Computed values

Within a learned potential (on structures that it relaxed and DFT didn't), Ca2(BO3)F (Pnma, no. 62) (ion: F, by: vacancy, directions: 1) is found to have a migration barrier for F by vacancies along the easiest path, by a learned potential of 0.74 eV.